First-principles data

Formula & Space group & Method & ΔH_mix relative to GaP (F4̄3m) and AlP (F4̄3m) [meV per atom] \\
\hline
AlGa3P4 & P-43m & revPBE & 1.680 \\